At the binary-encounter-Bethe (BEB) theory on G0W0 levels//ωB97X-D3(BJ) level, gaseous MoCl5(OMe2) (name: pentachloro(dimethyl ether)molybdenum) (remark: not checked against measurements) shows an electron-impact ionization rate coefficient (Maxwellian electrons, kT = 2 eV) of 6.9e-16 m³/s, an electron-impact ionization rate coefficient (Maxwellian electrons, kT = 3 eV) of 6.1e-15 m³/s, an electron-impact ionization rate coefficient (Maxwellian electrons, kT = 5 eV) of 4.2e-14 m³/s and an electron-impact ionization rate coefficient (Maxwellian electrons, kT = 10 eV) of 2.2e-13 m³/s.

According to r2SCAN, a Ga atom (bonded to 4 O; 2.38 Å from the defect) at interstitial H (charge +1; as a hydroxyl; nearest metals Ga at 2.4 Å, Ga at 2.4 Å, Ga at 2.8 Å, Zn at 2.9 Å and Ga at 3.0 Å) in a-In–Ga–Zn–O with cation ratio In:Ga:Zn = 1:4:1 (remark: not checked against measurements; a learned potential made the glass; without the cell's charged background, about 0.2 eV higher per unit of positive charge; with the core hole its sign may differ) has an initial-state Ga 1s binding-energy shift (relative to its element's mean in the defect-free film) of 0.58 eV and an initial-state Ga 1s binding-energy shift (relative to the same atom without the defect) of 0.18 eV.

According to PBE0-D3(BJ)/SMD//B3LYP-D4, the aqueous reaction HF + Si(NH2)3(NHSi(OH)3) → Si(NH2)4 + SiF(OH)3 (undissociated molecules at 1 mol/L in pure water, no explicit solvent) (remark: checked against only a few measurements; the continuum hydrates HF too weakly) has a Gibbs energy of reaction at 25 °C of -58.0 kJ/mol.

At the HISS level, V_O near the a-HfO$_{2}$/a-SiO$_{2}$ interface (0.6 Å into the amorphous HfO2 from interface 2, total charge +2, reaction: H in the O vacancy + H on a nearby anion → the vacancy + H2) (remark: one path at one site in one model; may include a change elsewhere in the stack; the reactants have a lower arrangement; the products have a lower arrangement; not checked against measurements) shows a reaction energy (final less initial state) of 0.27 eV.

According to r2SCAN, S on Te's site at the Zn core of the 30° Shockley partial in ZnTe (space group F-43m) (Burgers vector 1/6⟨112⟩, line along ⟨110⟩, glide plane (111), core structure: glide set, unreconstructed, one defect per 17.3 Å of line) (remark: this method missed its lab check in Si) has a binding energy to the dislocation (positive if they attract, charge 0) of 0.20 eV.

According to DD-PBE0 on HSE06 geometries, C on N's site next to Si on B's site in h-BN (space group P63/mmc) (at the measured lattice, charge +1, spin 1/2, about Cs symmetry, nucleus: Si with 3 N at 1.67 to 1.94 Å and 1 C at 1.74 Å, part of the defect, 1.74 Å from the atom with the most spin) (remark: the isotropic part lacks core polarization) has an isotropic ²⁹Si hyperfine coupling a of 38.3 MHz and an axial ²⁹Si hyperfine coupling b (A∥ = a + 2b) of -4.30 MHz.

According to r2SCAN, an O atom (bonded to 2 In and 1 Ga; 3.62 Å from the defect) at an O vacancy (charge 0; the missing O was bonded to 3 In and 1 Ga; nearest metals In at 1.7 Å, Ga at 2.1 Å, In at 2.3 Å, In at 2.4 Å and Ga at 3.0 Å) in amorphous InGaO_x (In/Ga = 1/2) (remark: such values missed their lab check; a learned potential made the glass) has a quadrupole coupling C_Q of ¹⁷O of 4.31 MHz and a field-gradient asymmetry η of 0.33.

At the r2SCAN+rVV10 level, HfCp(NMe2)3 adsorbed on bare In0.5Ga0.5As(110) (coverage 0.51 per nm², intact) (remark: the alloy is an ordered stand-in) shows a shortest bond from adsorbate Hf to surface As of 3.27 Å, a shortest bond from adsorbate N to surface Ga of 2.04 Å, a largest change in Hf-N bond length on adsorption of 0.273 Å, a largest change in Hf-C bond length on adsorption of -0.047 Å and a largest change in C-N bond length on adsorption of 0.029 Å.

At the HSE06 on r2SCAN geometries level, a Ga atom (neighbours O at 1.85 and 1.92 Å; H at 1.69 Å; nearest metal Zn at 3.21 Å; 1.69 Å from the defect) with the most spin in its sphere at an O vacancy holding one H (charge 0; as H on metal; the missing O was bonded to 2 Ga and 1 Zn; nearest metals Zn at 1.7 Å, Ga at 2.1 Å, Ga at 2.5 Å, Ga at 3.0 Å and Ga at 3.2 Å) in amorphous Ga-Zn oxide (Ga:Zn = 2:1) (remark: not checked against measurements; a learned potential made the glass; it may ionize in a larger cell; this method's Ga and In couplings were 30 to 70% too small in two measured radicals; the isotropic part lacks core polarization; this form is never the stable one in HSE06) shows an isotropic ⁶⁹Ga hyperfine coupling of 3073 MHz, a principal ⁶⁹Ga hyperfine value (smallest in size) of 2998 MHz, a principal ⁶⁹Ga hyperfine value (middle in size) of 3006 MHz and a principal ⁶⁹Ga hyperfine value (largest in size) of 3216 MHz.

According to r2SCAN+rVV10, SiMe3Cl adsorbed on Cu(100), with half a layer of Cl in fourfold hollows (c(2×2)) (adsorbed without dissociation, 0.99/nm²) has a shortest nonbonded distance from adsorbate Cl to surface Cl of 3.60 Å.

According to r2SCAN on HSE06 geometries, the Al$_\text{Ga}$-Mn$_\text{Ga}$ complex in GaN (gallium nitride) (charge -1, spin 5/2, about C1 symmetry, nucleus: Mn with 4 N at 2.07 to 2.08 Å, part of the defect and with the most spin) (remark: transition-metal guests' couplings missed their lab check; the orbital term is left out, and may be large) has an isotropic ⁵⁵Mn hyperfine coupling a of -74.8 MHz and an axial ⁵⁵Mn hyperfine coupling b (A∥ = a + 2b) of 0.30 MHz.

According to PBE0-D3(BJ)/SMD//B3LYP-D4, the reaction of the SiGe model cluster SiH$_{3}$-GeH$_{3}$ with OH⁻ and N(CH$_{3}$)$_{4}$⁺ in water that breaks the Si–Ge bond (associative mechanism, 3 additional explicit waters, preformed etchant complex at 1 mol/L) (remark: this method missed its lab check; no saddle was found, so a constrained structure stands in for it; in ωB97M-V/SMD it lies below a neighboring minimum, so is no barrier from that side) has a Gibbs energy of the second transition state relative to the separated reactants (Si-Ge breaks, 25 °C) of 27.6 kJ/mol.

At the HSE06 level, a silicon monovacancy near the interface of HfSiO$_{4}$ with the (001) face of silicon (in Si, d = 3.1 Å from interface 1 (top Si(001) face/HfSiO$_{4}$), site CN = 4 (Si)) (remark: one site in one model; the defect moves or rebonds away from this site) shows a net spin moment (charge state 0) of 0.00 μB and a shortest distance across the vacancy, Si-Si (charge state 0) of 2.37 Å.

According to PBEsol on r2SCAN geometries, Au$_\text{Ni}$ in Ni$_{3}$Si (trinickel silicide) (space group Pm$\bar{3}$m, no. 221) (chemical-potential range limited by precipitation of the pure elements or by vacancies forming spontaneously, without other compounds as competing phases) (remark: not checked against measurements) has a solution energy (Ni-rich, Au from bulk Au) of 1.37 eV and a solution energy (Si-rich, Au from bulk Au) of 0.67 eV.

According to DD-PBE0 on HSE06 geometries, the Au$_\text{Si}$-Ga$_\text{Si}$ complex in Si (silicon) (charge 0, spin 1, about C3v symmetry, nucleus: Si with 4 Si at 2.34 to 2.36 Å, 3.91 Å from the atom with the most spin, mean of 6 alike) (remark: the ground state is unsure; the isotropic part lacks core polarization) has an isotropic ²⁹Si hyperfine coupling a of -3.83 MHz and an axial ²⁹Si hyperfine coupling b (A∥ = a + 2b) of -1.90 MHz.

According to ωB97M-V//r2SCAN+rVV10 with a CCSD(T) cluster correction, the reaction H(g) + SiH2Cl* → SiH2* + HCl(g) (abstraction by a radical) at a surface C atom at a step's edge on otherwise H-covered 4H-SiC(0001) with bilayer steps (a neighbouring C bears H, 2.62 nm² cell) (remark: not checked against measurements) has an adsorption energy before reaction (negative if bound) of -0.16 eV, a reaction energy (from the separated reactants to the separated products) of 0.05 eV, a reaction energy (from the separated reactants to the adsorbed products, before desorption) of -0.01 eV and a desorption energy of the gaseous product of 0.07 eV.

At the rev-vdW-DF2 level, the band of the Si-O stretch of O bonded to two Al and Si (mixed with the bend of OH bonded to two Al; skeletal bend at Si bonded to three C and O; one mode per cell) at the reacting site before the step O-SiMe3* + TiCl4 → O-TiCl3* + SiMe3Cl (earlier: SiMe3(NMe2) binds at O-H and loses NMe2 as HNMe2) on hydroxylated α-Al$_{2}$O$_{3}$(0001) surface with 15.3 bridging OH groups per nm² (1.4 nm² per periodic cell) (remark: such values missed their lab check in r2SCAN+rVV10) shows a harmonic wavenumber of 905 cm-1.

According to rev-vdW-DF2, the reaction Ru(chd)(CO)3(g) + O3(g) → Ru(s) + C6H6(g) + 3 CO2(g) + H2(g) (chd: 1,3-cyclohexadiene) (remark: this method missed its lab check, putting depositions too far uphill) has an electronic reaction energy of -8.29 eV, a reaction free energy with each gas at 1 bar (200 °C) of -10.14 eV, a reaction free energy with each gas at 1 bar (300 °C) of -10.50 eV and a reaction free energy with each gas at 1 bar (400 °C) of -10.84 eV.

According to HSE06 on r2SCAN geometries, an O atom (bonded to 3 In at 2.11 to 2.14 Å) in amorphous In-Ga oxide (In:Ga = 3:1) (defect-free, quenched sample 5) (remark: such values missed their lab check; a learned potential made the glass) has a quadrupole coupling C_Q of ¹⁷O of 4.46 MHz.

At the HSE06 level, interstitial oxygen near the Si(001)/SiO$_{2}$ interface (model 2) (a-SiO$_{2}$, 5.7 Å from interface 2, bonding 1 O + 1 Si (charge 0) / 2 Si (charge -2)) (remark: one site in one model; a metastable level; this method missed its lab check; includes rebonding) shows a mass-weighted displacement ΔQ between the charge states (0/-1) of 13.3 amu^½ Å.

According to optB86b-vdW on r2SCAN geometries, vacancy-mediated tantalum diffusion in Ni$_{2}$Al$_{3}$ (space group P$\bar{3}$m1, no. 164) (substitutional on the Al site, paired with an Al vacancy, chemical potentials limited by the elemental phases or spontaneous vacancy formation, competing compounds neglected) (remark: the same calculation in r2SCAN missed its lab check; diffusion in real samples may be far faster) has an activation energy of diffusion with equilibrium vacancies (Ni-rich) of 2.52 eV and an activation energy of diffusion with equilibrium vacancies (Al-rich) of 3.55 eV.

According to LAK on r2SCAN geometries, an O atom (bonded to 3 Ga; 3.37 Å from the defect) at an O vacancy (charge 0; the missing O was bonded to 3 Ga; nearest metals Ga at 1.4 Å, Ga at 1.7 Å, Ga at 2.3 Å, Ga at 3.3 Å and Ga at 3.4 Å) in am-Ga$_{2}$O$_{3}$ (remark: such values missed their lab check; a learned potential made the glass; includes a lasting rearrangement of the glass) has a quadrupole coupling C_Q of ¹⁷O of 5.29 MHz.

At the HSE06 on r2SCAN geometries level, a Ga atom (with a share of the trapped electrons; neighbours O at 1.87, 1.88 and 1.98 Å; nearest metal Ga at 2.54 Å; 2.83 Å from the defect) at interstitial H (charge -1; as a hydroxyl; nearest metals Ga at 2.4 Å, Ga at 2.6 Å, Zn at 2.7 Å, Ga at 2.8 Å and Ga at 2.8 Å) in amorphous GaZnO_x (Ga/Zn = 1/1) (remark: such values missed their lab check; a learned potential made the glass; metals trap two of the electrons) shows a quadrupole coupling C_Q of ⁷¹Ga of 22.8 MHz and a field-gradient asymmetry η of 0.73.

At the HSE06-D3(BJ)//r2SCAN+rVV10 level, the etch step (*O)3Si(OSi(CH3)3) + HF(g) + NH3(g) → (*O)2SiF(OSi(CH3)3) + *OH + NH3(g) (HF breaking the Si-O back bond, with NH3 as the proton's relay) on silylated a-SiO$_{2}$ (OSiMe3: 2.1 nm⁻², OH: 2.1 nm⁻²) (reaction site: Si, initial bonds to O: 1.59, 1.61, 1.65 and 1.65 Å, bond broken: 1.61 Å, cell area: 1.45 nm²) (remark: not checked against measurements; a better way to the gas may need less; one patch of a glass that a learned potential made; one site of one small amorphous model) shows a desorption energy of the gaseous product of 0.64 eV.